Simulation summary

crystal; symmetry; system; measured; theory; remark; result
ordered Mg0.5Zn0.5O; R-3m, rhombohedral; uniaxially strained by +1.2% along [0001]; -; r²SCAN; -; hole mass (harmonic mean over directions) 1.101 m_e
In2NiF4; I4/mmm, tetragonal; -; -; GGA-PBEsol; not the ground state; net moment 0.29 μB per atom
SrLa2P2Cl2; Cc; -1% biaxial strain in the (001) plane; -; GGA-PBEsol; -; "lattice constant a 9.016 Å; lattice constant b 12.50 Å; lattice constant c 7.502 Å; density 4.678 g/cm³; mean distance to the nearest neighbour 2.869 Å; shortest distance from Cl to its first shell of neighbours 2.902 Å"
AlAs; -; -; formation enthalpy = -116.3 kJ/mol (zincblende, 300 K); SCAN; -; energy of formation -0.60 eV per atom
ScY2AlO6; R3, rhombohedral; in the unit cell of ScIn2AlO6; -; GGA-PBEsol; -; lowest optical phonon at the zone centre (negative if imaginary) 163.7 cm⁻¹
ordered In0.75Ga0.25; Cmmm, orthorhombic; P = 4 GPa; -; r²SCAN; doubtful; mean Fermi velocity 11.64 10⁵ m/s
Al8AsP3Sb4; R3m, rhombohedral; P = 4.5 GPa; -; PBE0@PBE; -; theoretical band gap 1.52 eV
Ga3PSb2; I-4m2, tetragonal; in the unit cell of In3PSb2; -; RPBE; -; lowest optical phonon at the zone centre (negative if imaginary) 56.44 cm⁻¹
HfNbTi2O8; P-4m2, tetragonal; -; -; GGA-PBE; -; "density 6.454 g/cm³; mean distance to the nearest neighbour 1.972 Å; lattice constant a 3.493 Å; lattice constant c 10.44 Å; mean distance from the Nb site to its 4 nearest neighbours 1.959 Å"
tetragonal perovskite SrZrO3; -; uniaxially strained by -0.8% along [001]; -; HSE06@PBE; -; theoretical smallest direct gap 5.570 eV
Ca2CdZnO4; Pm, monoclinic; -; -; GGA-PBE; -; mean distance from the Ca site to its 4 nearest neighbours 2.254 Å
SnSi2Ge3; I-4m2, tetragonal; -; -; revPBE; without LO-TO splitting; top optical phonon 370 cm⁻¹
BiSb3Se3Te3; R3m, rhombohedral; -; -; HSE; doubtful: the step to a band edge, which was taken from another method's bands, may not hold here; theoretical band gap 0.29 eV
HfTiNbN3; P-3m1; P-3m1 order with 33% unlike pairs; -; r²SCAN; -; theoretical band gap 0.00 eV
Na4AgF3Br2; Immm, orthorhombic; -; -; PET-MAD-S 1.6+D3(BJ) (machine-learned potential); -; energy of formation -2.11 eV per atom
RhCo2; P-6m2, hexagonal; uniaxially strained by +2% along [0001]; -; GGA-PBE; -; "density of states within about 0.4 eV of the Fermi level 1.125 states/eV per atom; spin polarisation near the Fermi level -33.95 %; largest spin moment on one atom 1.947 μB; uniaxial stress, positive in tension 6.583 GPa"